Simulation summary

Q: What does DFT (LDA) give for SnP (R3m)?
A: The near-Fermi-level density of states (DOS, window half-width ≈ 0.2 eV) is 0.080 states/eV per atom.

Q: What does DFT-HSE06 give for Be4TeO3 (Amm2)?
A: The optical transition energy (median) is 7.395 eV.

Q: What does DFT-HSE06 give for Sc2Ag2CdMgTe6 (P1) (remark: doubtful: it includes the strain energy of another functional's geometry)?
A: The mixing energy relative to MgAgScTe3 and CdAgScTe3 in the Cm structure is 0.107 meV per atom.

Task: estimate the PET-OMat-S (machine-learned potential) result for Sn2YN3 (P-3m1).
Answer: average volume per atom 14.7 A^3/atom